DFT results

GaSc₂Zr₄Te₂ (No. 38)
functional: SCAN
remark: doubtful: it includes the strain energy of another functional's geometry
Sc₆GaTe₂–Zr₆GaTe₂ mixing energy (P-62m endmembers as reference): -19.47 meV atom⁻¹

ReMoS₄ (No. 6)
functional: PBE+D3(BJ)
density of states N(E) averaged over approximately EF ± 0.2 eV: 0.470 states/eV per atom

CdSrF₄ (No. 166), (11-20)-oriented surface, 7.9 Å film
functional: DFT-LDA
computed Eg^dir: 4.178 eV

MgCdS₂ (No. 156), (11-20)-oriented surface, 4.1 Å film
functional: HSE06@PBE
electron affinity: 3.25 eV

CdZnSSe (P3m1), (11-20) surface, 6.2 Å film
functional: GGA-PBE
VBM depth below vacuum: 5.98 eV

Zr₂La₂O₇ (No. 227)
functional: PBE0
computed energy band gap: 6.29 eV

SnHfGeSiO₈ (No. 47)
functional: GGA-PBEsol
me*: 0.31 m_e

beta-GaAlO3 (C2/m), neutral Al-on-Ga antisite, 30-atom cell, from the pure elements
functional: SevenNet-l3i5 (machine-learned potential)
formation energy E_f: -2.91 eV

SnSb2Te4 (R-3m), sheet, 1 layer
functional: r2SCAN+rVV10
VBM depth below vacuum: 5.13 eV

CuSnS2 (P4mm), sheet, 2 layers
functional: rev-vdW-DF2
remark: doubtful
workfunction: 5.67 eV

MoW3S4Te4, sheet
functional: Stillinger-Weber (force field)
remark: doubtful: the cell and its end members may not have kept one structure
mixing energy relative to isostructural WSTe and MoSTe sheets: 0.066 meV atom⁻¹

SrCaTe2 (P4/mmm)
functional: PBEsol+D3(BJ)
V/N: 32.5 Å^3/atom

Sb₂S₃, atomically thin sheet
functional: GGA-PBE
electron affinity: 4.69 eV

SnNiAg₂ (No. 129)
functional: GGA-PBEsol
enthalpy of formation: -0.05 eV atom⁻¹

Co, (111)-oriented film, about 8 Å thick, with Pt for the outermost Co
functional: GGA-PBE
density of states N(E) averaged over approximately EF ± 0.2 eV: 0.898 states/eV per atom
electron spin polarization in an energy window around EF: -54.33 %
largest local spin magnetic moment μ_spin: 1.783 μ_B

AlGaN2 (P-4m2), neutral N vacancy (next to 2 Al and 2 Ga), 32-atom cell, from the pure elements
functional: PBEsol+D3
remark: doubtful: it includes the strain energy of another functional's geometry
formation energy E_f: 5.09 eV